Simulation summary

## Ag4 F5 Mo1 Nb5 O15 [P1]
r²SCAN+rVV10 results
formation enthalpy: -2.36 eV per atom

## Co1 Fe1 Sb1 [I4/m]
r²SCAN results
formation enthalpy: 0.16 eV per atom

## WC-type VN [P6̄m2]
LDA results
formation enthalpy: -1.59 eV per atom
experiment: VN (Fm-3m): formation enthalpy -217.2 kJ/mol (298 K)

## I1 O7 Se1 Tl1 [P1̄]
r²SCAN+rVV10 results
formation enthalpy: -0.58 eV per atom